Calculated properties

formula & symmetry & theory & remark & alloy formation enthalpy from the Cmmm parent compounds SnGeO$_4$ and SnSiO$_4$ [meV/atom] \\
\hline
ordered Sn$_{0.5}$Si$_{0.25}$Ge$_{0.25}$O$_2$ & Immm & DFT (LDA) & doubtful: it includes the strain energy of another functional's geometry & 3.158 \\